At the r2SCAN+rVV10 shifted to the HSE06 gap level, monoclinic fluoroperoxyl (Cm) shows an index of refraction along b at a wavelength of 589 nm of 1.36, a principal refractive index at 589 nm (axis inclined 10° to c) of 1.48 and an index of refraction at 589 nm along a principal axis tilted 31° from a of 2.34.

At the r2SCAN shifted to the HSE06 gap level, CsNaNpF6 (P-31c) shows a refractive index at 589 nm (E ⊥ c) of 1.42 and a refractive index nc at 589 nm of 1.40.

According to r2SCAN+U shifted to the HSE06 gap, orthorhombic H6N2NiO6V2 (Pnma) has an index of refraction for a-polarized light (589 nm) of 1.83, an index of refraction along b at a wavelength of 589 nm of 2.05 and a refractive index nc at 589 nm of 1.99.

According to r2SCAN+rVV10 shifted to the HSE06 gap, triclinic C14H11ClO2 (P-1) has a principal refractive index at 589 nm (4° from b) of 1.62, an index of refraction at 589 nm along a principal axis tilted 36° from a of 1.97 and a principal refractive index at 589 nm (axis inclined 38° to c) of 2.16.

According to r2SCAN+rVV10 shifted to the HSE06 gap, orthorhombic C5H6Br2N2 (Cmce) has an index of refraction for a-polarized light (589 nm) of 1.58, an index of refraction along b at a wavelength of 589 nm of 2.08 and a refractive index nc at 589 nm of 1.95.

According to r2SCAN+rVV10 shifted to the HSE06 gap, monoclinic AgIn5S8 (C2) has a principal refractive index at 589 nm (axis inclined 19° to c) of 2.55, an index of refraction at 589 nm along a principal axis tilted 18° from a of 2.59 and an index of refraction along b at a wavelength of 589 nm of 2.60.

According to r2SCAN+rVV10 shifted to the HSE06 gap, triclinic CrPSe3 (P-1) has a refractive index at 589 nm approximately along c* of 3.55, a principal refractive index at 589 nm (13° from b) of 3.31 and an index of refraction at 589 nm along a principal axis tilted 10° from a of 4.31.

At the r2SCAN shifted to the HSE06 gap + spin-orbit coupling level, monoclinic AsBiIr2Zr2 (Pm) shows a refractive index at 589 nm for light polarized almost perpendicular to the bc plane of 4.64, an index of refraction along b at a wavelength of 589 nm of 4.68 and a principal refractive index at 589 nm (axis inclined 5° to c) of 4.69.

According to r2SCAN+rVV10 shifted to the HSE06 gap, orthorhombic indium monochloride (Cmcm) has an index of refraction for a-polarized light (589 nm) of 2.61, an index of refraction along b at a wavelength of 589 nm of 2.83 and a refractive index nc at 589 nm of 3.13.

At the r2SCAN+rVV10 shifted to the HSE06 gap level, monoclinic Ba2Te4Zr (P21/m) shows a refractive index nc at 589 nm of 2.97, a refractive index n at 589 nm for polarisation normal to (100) of 3.05 and an index of refraction along b at a wavelength of 589 nm of 3.23.

According to r2SCAN shifted to the HSE06 gap, Nb4Co5Sb5 (I-4) has a refractive index at 589 nm (E ⊥ c) of 6.02 and a refractive index nc at 589 nm of 5.93.

According to r2SCAN+rVV10 shifted to the HSE06 gap, Mg(NO3)2·2H2O (P21/c) has an index of refraction along b at a wavelength of 589 nm of 1.49, a principal refractive index at 589 nm (axis inclined 8° to c) of 1.62 and a refractive index at 589 nm for light polarized almost perpendicular to the bc plane of 1.71.

At the r2SCAN shifted to the HSE06 gap level, mullite-type Al5BO9 shows an index of refraction for a-polarized light (589 nm) of 1.59, an index of refraction along b at a wavelength of 589 nm of 1.58 and a refractive index nc at 589 nm of 1.59.

At the r2SCAN+rVV10 shifted to the HSE06 gap level, rhombohedral Cl6Ga2InY (R3) shows a refractive index at 589 nm (E ⊥ c) of 2.10 and a refractive index nc at 589 nm of 2.14.

According to r2SCAN+rVV10 shifted to the HSE06 gap, rhombohedral Bi2Cs2K2Zn (R-3m) has a refractive index at 589 nm (E ⊥ c) of 2.85 and a refractive index nc at 589 nm of 4.19.

According to r2SCAN+rVV10 shifted to the HSE06 gap, orthorhombic AsBa2HgP (Cmc21) has an index of refraction for a-polarized light (589 nm) of 4.23, an index of refraction along b at a wavelength of 589 nm of 3.71 and a refractive index nc at 589 nm of 3.90.

At the r2SCAN shifted to the HSE06 gap level, Rb2CrO4 (Pnma) shows an index of refraction for a-polarized light (589 nm) of 1.87, an index of refraction along b at a wavelength of 589 nm of 1.86 and a refractive index nc at 589 nm of 1.85. Experiment gives it a refractive index of 1.71 (orthorhombic, at 589 nm).

According to r2SCAN+rVV10 shifted to the HSE06 gap, tetragonal magnesium indium telluride (I-42m) has a refractive index at 589 nm (E ⊥ c) of 3.17 and a refractive index nc at 589 nm of 3.32.

According to r2SCAN+rVV10 shifted to the HSE06 gap, rhombohedral I6Li2RbSb (R-3) has a refractive index at 589 nm (E ⊥ c) of 2.37 and a refractive index nc at 589 nm of 2.26.

According to r2SCAN+rVV10 shifted to the HSE06 gap, monoclinic Ce2Rb3S6Y (C2/m) has an index of refraction at 589 nm for light polarized perpendicular to the ab-plane of 1.98, an index of refraction along b at a wavelength of 589 nm of 2.08 and an index of refraction for a-polarized light (589 nm) of 2.08.

According to r2SCAN shifted to the HSE06 gap, triclinic Gd2O14Po2S2Zn (P-1) has a principal refractive index at 589 nm (axis inclined 27° to c) of 1.85, an index of refraction at 589 nm along a principal axis tilted 51° from a of 1.90 and an index of refraction at 589 nm along a principal axis tilted 39° from a of 1.94.

According to r2SCAN shifted to the HSE06 gap, monoclinic AgF5Ir (C2/c) has an index of refraction along b at a wavelength of 589 nm of 2.08, a refractive index at 589 nm approximately along c* of 2.45 and an index of refraction at 589 nm along a principal axis tilted 9° from a of 3.09.

According to r2SCAN shifted to the HSE06 gap + spin-orbit coupling, monoclinic Br6Cs2K3Tl (C2/m) has a principal refractive index at 589 nm (axis inclined 47° to c) of 1.75, an index of refraction along b at a wavelength of 589 nm of 1.75 and an index of refraction at 589 nm along a principal axis tilted 33° from a of 1.77.

According to r2SCAN shifted to the HSE06 gap + spin-orbit coupling, monoclinic I6K2RbTl3 (C2/m) has a principal refractive index at 589 nm (axis inclined 36° to c) of 2.13, an index of refraction along b at a wavelength of 589 nm of 2.14 and an index of refraction at 589 nm along a principal axis tilted 49° from a of 2.14.